Simulation summary

compound  theory  remark  result
isolated rhenium atom on a free-standing hexagonal BN monolayer with a quadruple vacancy, formed by removing one B atom and the three atoms bonded to it  HSE06+rVV10 on r2SCAN+rVV10 geometries  the same calculation in r2SCAN+rVV10 missed its lab check  energy relative to an adatom on the pristine sheet (at its deepest site) -3.44 eV
single Re adatom on suspended graphene containing a H-passivated divacancy, one H on each of its 4 edge atoms  HSE06+rVV10 on r2SCAN+rVV10 geometries  the same calculation in r2SCAN+rVV10 missed its lab check; the highest hop lies on one face, not in the crossing  energy relative to an adatom on the pristine sheet (at the transition state for passing through) -0.30 eV
one Re atom on substrate-free monolayer 1H-MoS2 with a Mo-centred vacancy complex that includes all six S neighbours, three from each face  RPBE on r2SCAN+rVV10 geometries  the same calculation in r2SCAN+rVV10 missed its lab check; includes a lasting relaxation of the sheet; the empty opening is metastable  energy relative to an adatom on the pristine sheet (at the transition state for passing through) -5.93 eV